Computed values

Tl2MnF5 (P4/mmm) was studied in PET-OMat-S (machine-learned potential), where its bulk modulus equals 23 GPa.
ordered Hf0.6Ti0.4Se1.8Te0.2 (P3m1) (-4.5% strain along [11-20], no Poisson relaxation) was studied in r2SCAN+D3(BJ), where its mean distance to the nearest neighbour equals 2.603 Å, its shortest distance from Te to its first shell of neighbours equals 2.764 Å and its longest distance from Te to its first shell of neighbours equals 2.798 Å.